r²SCAN predicts that CsCoRhS3 (P2_1/m, no. 11) has an electron band mass of 4.50 m₀.
r2SCAN+rVV10 predicts that NH4BeF3 (P2_1/c, no. 14) has an electron band mass of 0.61 m₀.
r²SCAN gives Ru2O5 (C2/m, no. 12) an electron band mass of 2.10 m₀.
r²SCAN predicts that Rb3BiV2O8 (P-3m1, no. 164) has an electron band mass of 4.00 m₀.
r²SCAN gives Ag3Sb3O6(PO4)2 (P2_1/c, no. 14) an electron band mass of 0.36 m₀.
r2SCAN+U predicts that Sr2MnAsO6 (I4/m) has an electron band mass of 0.82 m₀.
r2SCAN+rVV10 gives Fr2NaTlCl6 (Fm-3m, no. 225) an electron band mass of 0.48 m₀.
r2SCAN+rVV10 predicts that C6H10F6N2Si (P2/c, no. 13) has an electron band mass of 3.00 m₀.
r2SCAN+rVV10 gives ordered TlBr0.5Cl0.5 (Fm-3m, no. 225) an electron band mass of 0.23 m₀.
r²SCAN gives double perovskite Ba2ErRuO6 an electron band mass of 0.86 m₀.
r2SCAN+U predicts that RbMgCrF6 (Imma, no. 74) has an electron band mass of 2.60 m₀.
r2SCAN+rVV10 predicts that CaAcPS (R3m, no. 160) has an electron band mass of 0.37 m₀.